Calculated properties

According to HSEsol, the (100) surface of In2Sn5 (Immm) (6.7 Å film) has a work function φ of 4.16 eV.
According to OFR2, a silicon dopant on an aluminum site in trigonal Sr$_3$Al$_2$SnO$_9$ (strontium aluminum tin oxide) (P-3m1, No. 164) (Si doping level: 25%) (remark: doubtful: the average over energy may be far from the value at the Fermi level itself, and can even change the other way) has a density of states within about 0.4 eV of the Fermi energy of 0.480 states/eV per atom.
According to r2SCAN+rVV10, the (110) surface of cubic Mg$_2$NiCu intermetallic (Fm-3m, No. 225) (film thickness 8.7 Å) has a density of states within about 0.2 eV of the Fermi energy of 0.485 states/eV per atom.
According to optPBE-vdW, B4P3As (P3m1) has a theoretical E$_g$ of 1.09 eV.
According to DFT (r2SCAN), orthorhombic ReMoS$_2$Te$_2$ (Imm2, No. 44) has an a of 7.023 Å, a unit cell dimension b of 7.350 Å and a c-axis lattice parameter of 10.31 Å.
At the DFT (r2SCAN) level, the (11-20) surface of trigonal HfWN (hafnium tungsten nitride) (P3m1, No. 156) (film thickness 4.7 Å) shows a surface energy γ of 2.36 J/m2.
At the HISS level, trigonal Ga$_2$In$_2$P$_3$As (P3m1, No. 156) shows a theoretical E$_g$ of 1.24 eV.
At the DFT-PBEsol level, Ta substituting for Zr in ZrV2Ga4 (I4/mmm) (1 in 4) shows a density of states within about 0.4 eV of the Fermi energy of 0.501 states/eV per atom.